Simulation summary

Compound; Symmetry; Functional; Remark; Enthalpy of formation [eV atom⁻¹]
C12H4F4Cl2O2; No. 2; GAM; doubtful: it includes the strain energy of another functional's geometry; -0.5